OH-terminated amorphous Al2O3 (7.2 OH nm⁻²), C atom (bonded to 2 H, N and C) of intact adsorbed BuNH2, adsorbed at an areal density of 0.90/nm² by r²SCAN ΔSCF on r²SCAN+rVV10 geometries (remark: one small patch, and a learned potential made the glass; the surface is metastable, as it has a lower form) → C 1s XPS binding energy referred to the vacuum level of the surface before adsorption and calibrated to a single measured peak 291.71 eV
bare Ru(0001), C atom (in C4H4S; bonded to H and 2 C, and to Ru of the surface; one of 2 alike) of reacted thiophene (rearranged), coverage 0.99 per nm² by PBEsol ΔSCF on r²SCAN+rVV10 geometries (remark: its lab check passed, but had no case like this; other products may be lower) → carbon 1s electron binding energy below the Fermi level after calibration against a single experimental peak 284.24 eV
hydroxylated monoclinic HfO2(-111) surface (2.3 terminal OH/nm², 2.3 bridging OH/nm²), C atom (in C5HF6O2; bonded to H and 2 C) of reacted hexafluoroacetylacetone (enol) (split into C5HF6O2 (on Hf) and H (on O)), adsorbed at an areal density of 0.76/nm² by r²SCAN ΔSCF on r²SCAN+rVV10 geometries (remark: its lab check passed, but had no case like this; other products may be lower) → C 1s XPS binding energy referred to the vacuum level of the surface before adsorption and calibrated to a single measured peak 290.12 eV
clean AlN(10-10) slab, C atom (bonded to H and 2 C; one of 5 alike) of intact adsorbed MgCp2, adsorbed at an areal density of 1.08/nm² by PBEsol ΔSCF on r²SCAN+rVV10 geometries (remark: its lab check passed, but had no case like this; partly dissociated, with a bond stretched by over 18%) → C 1s XPS binding energy referred to the vacuum level of the surface before adsorption and calibrated to a single measured peak 289.54 eV
(111) face of silicon whose topmost atoms each carry a single chlorine atom, C atom (in CH3; bonded to 3 H, and to Si of the surface) of reacted AlMe3 (split into C2H6AlCl (with Cl from the slab, with no bond to the surface) and CH3 (on Si)), adsorbed at an areal density of 0.87/nm² by HSE06 ΔSCF on r²SCAN+rVV10 geometries (remark: its lab check passed, but had no case like this; other products may be lower) → C 1s XPS binding energy referred to the vacuum level of the surface before adsorption and calibrated to a single measured peak 289.27 eV
adsorbate-free Rh(111), C atom (in C2H5Zn; bonded to 2 H, C and Zn) of the adsorbed product of the step ZnEt2 → ZnEt* + Et*, adsorbed at an areal density of 1.01/nm² by r²SCAN ΔSCF on r²SCAN+rVV10 geometries (remark: its lab check passed, but had no case like this; the product may have lower forms) → carbon 1s electron binding energy below the Fermi level after calibration against a single experimental peak 282.90 eV
α-cristobalite SiO2(101) with 2.4 OSiMe3 and 2.4 OH per nm², C atom (in C5H10O2; bonded to 2 O and C, and to C of the surface) of reacted tBuCOOH (turned into C6H13O2 (with CH3 from the slab, on Si)), coverage 0.61 per nm² by HSE06 ΔSCF on r²SCAN+rVV10 geometries (remark: its lab check passed, but had no case like this; one of several forms of this termination; other products may be lower) → C 1s XPS binding energy referred to the vacuum level of the surface before adsorption and calibrated to a single measured peak 293.11 eV
gaseous (tert-butyl)arsine (AsH2(tBu)), C atom (bonded to 3 C and As), free gas-phase molecule by RPBE ΔSCF on r²SCAN+rVV10 geometries (remark: its lab check passed, but lacked some of these elements) → C 1s ionization potential (IP, relative to vacuum, aligned to one experimental line) 290.56 eV, C 1s BE shift from C with 4 bonded H neighbors in CH4 vapor -0.28 eV
ZrO2(-111) (monoclinic, clean surface), C atom (in C3H9Si; bonded to 3 H and Si; one of 3 alike) of reacted SiMe3Cl (split into C3H9Si (on O) and Cl (on Zr)), adsorbed at an areal density of 0.75/nm² by r²SCAN ΔSCF on r²SCAN+rVV10 geometries (remark: its lab check passed, but had no case like this; other products may be lower) → C 1s XPS binding energy referred to the vacuum level of the surface before adsorption and calibrated to a single measured peak 289.38 eV
CoSi2(111) (bare, Si-Co-Si termination), C atom (bonded to F, and to 3 Si of the surface) of intact adsorbed CF, adsorbed at an areal density of 0.91/nm² by RPBE ΔSCF on r²SCAN+rVV10 geometries (remark: its lab check passed, but had no case like this; at best metastable, as a reacted form is lower; a bond of the surface opens) → carbon 1s electron binding energy below the Fermi level after calibration against a single experimental peak 284.64 eV
adsorbate-free Mo(110), C atom (bonded to 3 H and N; one of 4 alike) of intact adsorbed SiMe2(NMe2)2, adsorbed at an areal density of 0.89/nm² by PBEsol ΔSCF on r²SCAN+rVV10 geometries (remark: its lab check passed, but had no case like this; at best metastable, as a reacted form is lower) → carbon 1s electron binding energy below the Fermi level after calibration against a single experimental peak 285.92 eV
clean NiSi(010) surface (indexed in Pnma with b as the shortest axis), C atom (in CH3Al; bonded to 3 H and Al) of reacted AlHMe2 (split into CH4Al (on Ni and Si) and CH3 (on Si)), adsorbed at an areal density of 0.89/nm² by RPBE ΔSCF on r²SCAN+rVV10 geometries (remark: its lab check passed, but had no case like this; the thin slab distorts; the surface is metastable, as it has a lower form; other products may be lower) → carbon 1s electron binding energy below the Fermi level after calibration against a single experimental peak 283.01 eV
(2×2) phase of fcc-site O on Ir(111) at 1/4 ML coverage, C atom (bonded to 3 H and N; C-N 1.40 Å; one of 2 alike) of intact adsorbed SiMe2(NMe2)2, adsorbed at an areal density of 0.98/nm² by PBEsol ΔSCF on r²SCAN+rVV10 geometries (remark: its lab check passed, but had no case like this) → carbon 1s electron binding energy below the Fermi level after calibration against a single experimental peak 284.75 eV
bare β-Si3N4(0001), C atom (in C2H5; bonded to 3 H and C) of reacted ZnEt2 (split into C2H5Zn (on N and Si) and C2H5 (on Si)), coverage 0.67 per nm² by r²SCAN ΔSCF on r²SCAN+rVV10 geometries (remark: its lab check passed, but had no case like this; the surface is metastable, as it has a lower form; other products may be lower) → C 1s XPS binding energy referred to the vacuum level of the surface before adsorption and calibrated to a single measured peak 289.78 eV
bare C54-phase TiSi2(001), C atom (bonded to O and Co, and to Si and Ti of the surface) of intact adsorbed CoCp(CO)2, adsorbed at an areal density of 0.64/nm² by PBEsol ΔSCF on r²SCAN+rVV10 geometries (remark: its lab check passed, but had no case like this; the thin slab distorts; the surface is metastable, as it has a lower form; at best metastable, as a reacted form is lower; a bond of the surface opens) → carbon 1s electron binding energy below the Fermi level after calibration against a single experimental peak 285.31 eV
clean RuAl(110) slab, C atom (bonded to F and 2 C, and to Ru of the surface; one of 2 alike) of intact adsorbed hexafluorobutadiene, adsorbed at an areal density of 1.00/nm² by r²SCAN ΔSCF on r²SCAN+rVV10 geometries (remark: its lab check passed, but had no case like this; at best metastable, as a reacted form is lower) → carbon 1s electron binding energy below the Fermi level after calibration against a single experimental peak 286.00 eV
adsorbate-free Cu(111), C atom (bonded to 3 H and Al; one of 2 alike) of intact adsorbed AlMe2F, adsorbed at an areal density of 1.14/nm² by r²SCAN ΔSCF on r²SCAN+rVV10 geometries (remark: its lab check passed, but had no case like this) → carbon 1s electron binding energy below the Fermi level after calibration against a single experimental peak 282.78 eV
gaseous tetraethoxotitanium (Ti(OEt)4), C atom (bonded to 2 H, O and C; one of 4 alike), free gas-phase molecule by PBEsol ΔSCF on r²SCAN+rVV10 geometries → C 1s ionization potential (IP, relative to vacuum, aligned to one experimental line) 291.82 eV, C 1s BE shift from C with 4 bonded H neighbors in CH4 vapor 0.98 eV
gaseous 1,3-diisopropyltriazene (Htriaz), C atom (bonded to 3 H and C; C-C 1.53 Å; one of 2 alike), free gas-phase molecule by PBEsol ΔSCF on r²SCAN+rVV10 geometries → C 1s ionization potential (IP, relative to vacuum, aligned to one experimental line) 290.54 eV, C 1s BE shift from C with 4 bonded H neighbors in CH4 vapor -0.30 eV
OH-terminated amorphous InGaZnO4 (6.9 OH nm⁻²), C atom (in C6H15O3Si; bonded to 2 H, O and C; C-O 1.44 Å, C-C 1.52 Å) of the adsorbed product of the step O-H* + Si(OEt)4 → O-Si(OEt)3* + EtOH, adsorbed at an areal density of 0.86/nm² by r²SCAN ΔSCF on r²SCAN+rVV10 geometries (remark: its lab check passed, but had no case like this; one small patch, and a learned potential made the glass; the surface is metastable, as it has a lower form; the product may have lower forms) → C 1s XPS binding energy referred to the vacuum level of the surface before adsorption and calibrated to a single measured peak 291.08 eV
TiN(111) with a mixed O/OH termination (O:OH = 2:1) filling all sites of the next N layer, C atom (in C6H19N2Si, which has no bond to the surface; bonded to 3 H and N; C-N 1.46 Å) of reacted SiMe2(NMe2)2 (turned into C6H19N2Si (with H from the slab, with no bond to the surface)), adsorbed at an areal density of 1.08/nm² by r²SCAN ΔSCF on r²SCAN+rVV10 geometries (remark: its lab check passed, but had no case like this; an idealized termination; other products may be lower; the hole is probably overscreened in this small cell; a charge-transfer final state, so the main line may lie higher) → carbon 1s electron binding energy below the Fermi level after calibration against a single experimental peak 287.20 eV
clean (101) face of TiO2 in the anatase structure, C atom (in C5HF6O2; bonded to H and 2 C) of reacted hexafluoroacetylacetone (enol) (split into C5HF6O2 (on Ti) and H (on O)), adsorbed at an areal density of 0.86/nm² by HSE06 ΔSCF on r²SCAN+rVV10 geometries (remark: its lab check passed, but had no case like this; other products may be lower) → C 1s XPS binding energy referred to the vacuum level of the surface before adsorption and calibrated to a single measured peak 290.31 eV
gaseous 1-isopropylcyclopentadiene (iPrCpH), C atom (bonded to 3 C), free gas-phase molecule by HSE06 ΔSCF on r²SCAN+rVV10 geometries → C 1s ionization potential (IP, relative to vacuum, aligned to one experimental line) 289.89 eV, C 1s BE shift from C with 4 bonded H neighbors in CH4 vapor -0.95 eV
gaseous tetrakis(dimethylamido)tin (Sn(NMe2)4), C atom (bonded to 3 H and N; one of 8 alike), free gas-phase molecule by RPBE ΔSCF on r²SCAN+rVV10 geometries → C 1s ionization potential (IP, relative to vacuum, aligned to one experimental line) 290.89 eV, C 1s BE shift from C with 4 bonded H neighbors in CH4 vapor 0.05 eV
bare W(110), C atom (in C6H15NSi; bonded to 2 H and C, and to 2 W of the surface) of reacted SiH3(NiPr2) (split into C6H16NSi (on W) and H (on W)), coverage 0.88 per nm² by r²SCAN ΔSCF on r²SCAN+rVV10 geometries (remark: its lab check passed, but had no case like this; other products may be lower) → carbon 1s electron binding energy below the Fermi level after calibration against a single experimental peak 283.92 eV
gaseous iodoethane (EtI), C atom (bonded to 3 H and C), free gas-phase molecule by HSE06 ΔSCF on r²SCAN+rVV10 geometries → C 1s ionization potential (IP, relative to vacuum, aligned to one experimental line) 291.10 eV, C 1s BE shift from C with 4 bonded H neighbors in CH4 vapor 0.26 eV
gaseous bis(1-dimethylamino-2-methyl-2-propoxo)tin (Sn(dmamp)2), C atom (bonded to 2 H, N and C; one of 2 alike), isolated molecule by r²SCAN ΔSCF on r²SCAN+rVV10 geometries → C 1s ionization potential (IP, relative to vacuum, aligned to one experimental line) 290.70 eV, C 1s BE shift from C with 4 bonded H neighbors in CH4 vapor -0.14 eV, initial-state contribution to the carbon 1s chemical shift from carbon with 4 bonded hydrogen neighbours in CH4 vapour 1.15 eV, final-state effect on the C 1s core-electron binding energy shift from C bonded to 4 H in gaseous CH4 -1.29 eV